compound; space group; case; functional; remark; result
YNi4Zn8; C2/m; Pt substituting for Ni, 1 in 8; r2SCAN; -; density of states within about 0.4 eV of the Fermi energy 0.479 states/eV per atom
CaCuO2; P4/mmm; Mo substituting for Cu, 1 in 8; MS-PBEl; -; density of states within about 0.4 eV of the Fermi energy 0.252 states/eV per atom
ordered La4SbTe2Se0.5S0.5; No. 12; -; r²SCAN+SOC; -; density of states within about 0.4 eV of the Fermi energy 0.528 states/eV per atom
TaIrAl; No. 189; -; HSE06; -; density of states within about 0.4 eV of the Fermi energy 0.303 states/eV per atom
PbSn2HgTe4; P2/m; In substituting for Sn (site 2 of 2), 25% In; rev-vdW-DF2; -; density of states within about 0.4 eV of the Fermi energy 0.406 states/eV per atom
scandium antimonide; No. 194; neutral Ar interstitial defect (Ar_i), 32-site supercell; HSE06; -; density of states within about 0.4 eV of the Fermi energy 0.128 states/eV per atom
Cu2AlTeSe2; No. 8; -; HSE06; -; density of states within about 0.4 eV of the Fermi energy 0.446 states/eV per atom
HfTa3C2; No. 164; Hf-site Na (Na_Hf), 25% Na doping; HISS; -; density of states within about 0.4 eV of the Fermi energy 0.363 states/eV per atom
TaIrSi; No. 62; Ta-site Ag (Ag_Ta), 6.25% Ag doping; HSE06; -; density of states within about 0.4 eV of the Fermi energy 0.235 states/eV per atom
Ti2W2Co2NiPt; No. 65; -; PBEsol; -; "density of states within about 0.4 eV of the Fermi energy 0.942 states/eV per atom; TiWCoPt–TiWCoNi mixing energy (Pmmm endmembers as reference) -0.105 meV atom⁻¹"
δ′-dititanium nitride; No. 141; Ti-site Nb (Nb_Ti), 12.5% Nb doping; HSE06; -; density of states within about 0.4 eV of the Fermi energy 0.359 states/eV per atom
Sc3Cu4Ge4; No. 12; Sc-site Mn (Mn_Sc) (6-fold site), site fraction 1/9; PBEsol; -; "density of states within about 0.4 eV of the Fermi energy 0.288 states/eV per atom; spin polarisation of the electronic states near the Fermi level 4.16 %; net spin magnetization integrated over the cell 3.542 μB; largest single-site spin moment (m_max) 3.674 μB"
ordered LaIr2In0.5Ga1.5; No. 115; Ir-site Ru (Ru_Ir) (site 1 of 3), 12.5% Ru doping; r2SCAN; -; density of states within about 0.4 eV of the Fermi energy 0.473 states/eV per atom
Mo4BSi; No. 124; -; HSE06; -; density of states within about 0.4 eV of the Fermi energy 0.546 states/eV per atom
Mg6In2Ga; No. 189; -; optPBE-vdW; doubtful; density of states within about 0.4 eV of the Fermi energy 0.324 states/eV per atom
MgPt2Si2; C2/m; neutral C interstitial, 30-atom cell; HSE06; -; density of states within about 0.4 eV of the Fermi energy 0.208 states/eV per atom